Calculations on InGa2Bi3 (space group P2/m) with MACE-MPA-0 (machine-learned potential) (remark: doubtful) yield an energy of mixing ΔE_mix (reference states: InBi and GaBi, both in space group P4/mmm) of 5.616 meV/atom. With DFT (PBEsol), we obtain for InGa5Bi6 (space group C2/m) an energy of mixing ΔE_mix (reference states: InBi and GaBi, both in space group P4/mmm) of 3.361 meV/atom.